First-principles data

| compound | system | theory | remark | quadrupole coupling constant C_Q(²⁷Al) [MHz] | N↑ − N↓ in the atom's Voronoi cell [electrons] |
|---|---|---|---|---|---|
| α-alumina | chlorine at the oxygen position adjacent to lanthanum at the aluminum position, charge 0, spin 1/2, about C1 symmetry, nucleus: Al with 6 O at 1.85 to 2.11 Å, 2.95 Å from the atom with the most spin | PBEsol on HSE06 geometries | this charge is never the stable one | 6.99 | 0.136 |
| wurtzite aluminum nitride | magnesium at the aluminum position adjacent to a vacancy on the aluminum sublattice, charge -1, spin 3/2, about Cs symmetry, nucleus: Al with 4 N at 1.83 to 1.90 Å, 1.83 Å from the atom with the most spin, mean of 2 alike | PBEsol on HSE06 geometries | - | -4.57 | 0.006 |